Computed values

## hydroxylated α-Al2O3(0001) slab carrying 15.3 bridging OH groups per square nanometer of surface, surface O atom (bonded to 2 Al, and to Si of the adsorbate; level with the adsorbate-free surface's top heavy atom; one of 2 alike) beside the adsorbed product of the step O-H* + O-SiH(NMe2)2* → (O)2SiH(NMe2)* + HNMe2 (earlier: SiH(NMe2)3 binds at O-H and loses NMe2 as HNMe2), adsorbate coverage of 0.73 per nm²
r2SCAN+rVV10 results
remark: the product may have lower forms
shortest O-Al bond distance: 1.83 Å
longest O–Al bond length: 2.01 Å
distance from surface O to the bonded Si atom of the adsorbate: 1.63 Å